Ru in an interstitial position (Ruᵢ) in rhombohedral LAO (R3̄c, rhombohedral) was studied in r²SCAN, where its nearest-neighbor Ru-O distance (charge state 0) equals 2.09 Å.